Task: estimate the r2SCAN molecular dynamics result for the recoil ejection of F from the surface of aminated monoclinic HfO2(001), with 3.8 bridging NH2 and 3.8 bridging OH per nm², then modified (added HF: 5.7 per nm²) (kick along the outward normal to the F atom, which has 1 F-Hf bond to the surface and lies 2.32 Å below the highest atom, 1.06 nm² cell at 0 K, one trajectory after a recoil of 8.616 eV) (remark: the fragment may still share charge with the slab where its flight was stopped).
Answer: height of the F atom above its initial position at 47.23 fs 3.58 angstrom, height of the F atom above its initial position at 54.31 fs 4.02 angstrom, height of the F atom above its initial position at 63.16 fs 4.56 angstrom, height of the F atom above its initial position at 70.66 fs 5.00 angstrom and height of the F atom above its initial position at 79.66 fs 5.51 angstrom